Calculated properties

DFT-PBEsol run on Hf1 O4 Zr1 (I41/a, no. 88) finished: total-energy difference E − E_P-4m2 = -0.54 meV/atom
DFT-PBEsol run on M-YTaO4 finished: total-energy difference E − E_P-4m2 = -190.3 meV/atom
TPSS run on Cd1 O2 Zn1 (P3m1, no. 156) (remark: doubtful: it includes the strain energy of another functional's geometry) finished: total-energy difference E − E_P-4m2 = 17.67 meV/atom
PBE+D3(BJ) run on Bi1 Ga4 Sb3 (Amm2, no. 38) (remark: doubtful: it includes the strain energy of another functional's geometry) finished: total-energy difference E − E_P-4m2 = -0.14 meV/atom
DFT-PBE run on Al1 O4 Ta1 (C2/c, no. 15) (remark: doubtful: it includes the strain energy of another functional's geometry) finished: total-energy difference E − E_P-4m2 = -138.9 meV/atom
DFT-PBEsol run on wolframite-type ScTaO4 (P2/c, no. 13) finished: total-energy difference E − E_P-4m2 = -119.6 meV/atom
MACE-MPA-0+D3(BJ) (machine-learned potential) run on Bi1 Nb1 O4 (P-1, no. 2) finished: total-energy difference E − E_P-4m2 = -201.1 meV/atom
DFT-PBEsol run on Hf1 O4 Sn1 (I41/a, no. 88) finished: total-energy difference E − E_P-4m2 = -20.75 meV/atom
DFT-PBEsol run on Hf1 O4 Ti1 (I41/a, no. 88) finished: total-energy difference E − E_P-4m2 = -101.8 meV/atom
DFT-PBE run on Nb1 O4 Y1 (P-1, no. 2) (remark: doubtful: it includes the strain energy of another functional's geometry) finished: total-energy difference E − E_P-4m2 = -206.9 meV/atom
MACE-MPA-0 (machine-learned potential) run on Mg1 O2 Zn1 (P3m1, no. 156) finished: total-energy difference E − E_P-4m2 = -7.27 meV/atom
PET-OMAD-S (machine-learned potential) run on Hf1 Se4 Zr1 (I41/a, no. 88) finished: total-energy difference E − E_P-4m2 = -18.74 meV/atom
Stillinger-Weber (force field) run on Cd1 Te2 Zn1 (R3m, no. 160) finished: total-energy difference E − E_P-4m2 = 4.91 meV/atom
vdW-DF-cx run on LuTaO4 (P2/c) (remark: doubtful: it includes the strain energy of another functional's geometry) finished: total-energy difference E − E_P-4m2 = -140.7 meV/atom